First-principles data

r2SCAN+rVV10 predicts that the etch step (*Ge)2SiF2 + F(g) → (*Ge)SiF3 + *Ge• (F• breaking the Si-Ge back bond, from the Si side; once the site has reacted with 1 F2) on F-terminated Si0.5Ge0.5(100)-(2×1) surface with one F per dimer atom (one Si at the site coordinated before the step to F at 1.58 and 1.59 Å and Ge at 2.37 and 2.37 Å, 1.22 nm² simulation cell) (remark: a structure isn't fully relaxed; its electronic state is in doubt; one random arrangement of the alloy) has a length of the new Si-F bond in the product of 1.58 Å. r2SCAN+rVV10 predicts that the etch step (*Si)2(*SiH)SiF + HF(g) → (*Si)2SiF2 + *SiH2 (HF breaking the Si-Si dimer bond) on Si(100)(2×1)-H, one H atop each dimer atom (A = 1.18 nm² per surface cell) has a length of the new Si-F bond in the product of 1.60 Å and a length of the new Si-H bond in the product of 1.48 Å. r2SCAN+rVV10 predicts that the etch step (*O)3SiF + CH2F2(g) → (*O)2SiF2 + *OCH2F (CH2F2 breaking the Si-O back bond) on OH-terminated amorphous SiO2 (4.1 OH nm⁻²) (site: Si, initial bonds: F 1.58 Å, O 1.60 Å, O 1.61 Å, O 1.63 Å, bond broken: 1.63 Å, cell area: 1.45 nm²) (remark: one patch of a glass that a learned potential made; one site of one small amorphous model; the reference surface relaxed to a lower form; the surface is metastable, as it has a lower form) has a length of the new Si-F bond in the product of 1.58 Å and a length of the new O-C bond in the product of 1.39 Å. r2SCAN+rVV10 gives the etch step (*N)2(*NH)SiH + HF(g) + H2O(g) → (*N)2SiHF···*NH2 + H2O(g) (HF adding across the Si-N back bond (to *NH), with H2O as the proton's relay) on β-Si3N4(0001) with surface group densities of 6.0 nm⁻² for NH2 and 6.0 nm⁻² for NH (1.50 nm² slab model) a length of the new Si-F bond in the product of 1.72 Å and a length of the new N-H bond in the product of 1.05 Å.